monoclinic Rb3RhClF5 (Cm, no. 8) by DFT-HSE06 (remark: doubtful: the cell and its end members may not have kept one structure) -> mixing enthalpy with respect to P-3m1 Rb3RhCl6 and P-3m1 Rb3RhF6 4.621 meV atom⁻¹
monoclinic Rb3RhCl5F (Cm, no. 8) by DFT-r2SCAN (remark: doubtful: the cell and its end members may not have kept one structure) -> mixing enthalpy with respect to P-3m1 Rb3RhCl6 and P-3m1 Rb3RhF6 6.664 meV atom⁻¹